Calculated properties

SiGeN2O (space group Cm), 2 + 2 superlattice; PBE; mass per unit volume 3.658 g/cm3; mean NN distance 1.742 angstrom; length of lattice vector a 5.673 angstrom; lattice parameter b 9.180 angstrom; c-axis lattice parameter 10.09 angstrom; β angle of the conventional unit cell 90.09 degrees
Ti (space group Fm-3m); PBEsol; mass per unit volume 4.790 g/cm3; mean NN distance 2.863 angstrom; length of lattice vector a 4.049 angstrom; average distance d_avg from Ti to the 12 nearest atoms 2.863 angstrom [measured: Ti (fcc, Fm-3m): a = 4.116 Å (film, nanostructure, nanocrystalline, ECR plasma sputtered on NaCl, X-ray and electron diffraction); Ti (α, hcp, P63/mmc): density 4.51 g/cm³ (293 K)]
VTiO4 (space group Cmmm, No. 65), superlattice with a 1 + 1 repeat; PBEsol; mass per unit volume 4.488 g/cm3; mean NN distance 1.920 angstrom; length of lattice vector a 6.441 angstrom; lattice parameter b 6.501 angstrom; c-axis lattice parameter 2.877 angstrom; average distance d_avg from V to the 6 nearest atoms 1.918 angstrom
ordered Ba0.5Sr0.5TiO3 (space group P4/mmm, No. 123), superlattice with a 1 + 1 repeat; r2SCAN; mass per unit volume 5.589 g/cm3; mean NN distance 2.130 angstrom; length of lattice vector a 3.956 angstrom; c-axis lattice parameter 7.909 angstrom; average distance d_avg from Ba to the 12 nearest atoms 2.827 angstrom; average distance d_avg from Sr to the 12 nearest atoms 2.768 angstrom
PtNiFe4B6 (space group C2/m, No. 12), superlattice with a 2 + 2 repeat; PBE; mass per unit volume 8.879 g/cm3; mean NN distance 1.978 angstrom; length of lattice vector a 7.374 angstrom; lattice parameter b 2.930 angstrom; c-axis lattice parameter 18.76 angstrom; β angle of the conventional unit cell 90.03 degrees
BiNb3TaAsP2 (space group Pm, No. 6), superlattice with a 2 + 2 repeat; PBEsol; mass per unit volume 9.495 g/cm3; mean NN distance 2.571 angstrom; length of lattice vector a 6.949 angstrom; lattice parameter b 3.432 angstrom; c-axis lattice parameter 11.81 angstrom; β angle of the conventional unit cell 90.58 degrees
antiperovskite GaMn3C; PBEsol; mass per unit volume 7.687 g/cm3; mean NN distance 2.037 angstrom; length of lattice vector a 3.762 angstrom; average distance d_avg from Ga to the 12 nearest atoms 2.660 angstrom [measured: a = 3.895 Å (antiperovskite)]
Cu3PtNiCo (space group P3m1, No. 156), superlattice with a 1 + 1 repeat; PBEsol; mass per unit volume 11.71 g/cm3; mean NN distance 2.485 angstrom; length of lattice vector a 2.581 angstrom; c-axis lattice parameter 12.37 angstrom; average distance d_avg from Ni to the 12 nearest atoms 2.518 angstrom; average distance d_avg from Pt to the 12 nearest atoms 2.628 angstrom